Computed values

Task: estimate the r²SCAN ΔSCF result for a Ti atom (bonded to 2 C at 2.02 Å, 1 O at 2.05 Å and 2 Al at 2.83 to 2.91 Å; bonded to the added O; 2.2 Å into the electrode from the electrode's other outer plane) at interstitial O (4.1 Å into the electrode from the electrode's outer plane) in a stack of monoclinic HfO2(001) sandwiched between Ti3AlC(001) electrodes (remark: atoms' shifts narrowly missed their lab check; one small model of the interface; the stack's own moments are left out).
Answer: Ti 2p BE shift vs. the same atom without the defect 0.29 eV